Calculated properties

crystal & symmetry & system & theory & remark & result \\
\hline
cubic La2CuSi & Fm-3m & - & DFT-PBEsol & - & elastic tensor component C44 24.78 GPa; direction-averaged Drude plasma frequency 3.211 eV; ρ × λ (directional average) 17.37 10⁻¹⁶ Ω m²; polycrystalline Poisson's ratio ν (Hill average) 0.354; speed of sound (longitudinal, polycrystalline) 3.779 km/s; transverse sound velocity vt of the polycrystalline aggregate 1.796 km/s \\
BaMg2Pt & R3m & - & MACE-MPA-0 (machine-learned potential) & - & ΔEf -0.51 eV atom⁻¹ \\
orthorhombic PtSi & - & +6.75% shear strain between [010] and [100] & DFT-HSE06 & without LO-TO splitting & maximum zone-center phonon frequency (no LO-TO splitting) 428 cm^-1 \\
cubic WV & Fd-3m & - & RPA@r²SCAN & - & ΔEf -0.07 eV atom⁻¹ \\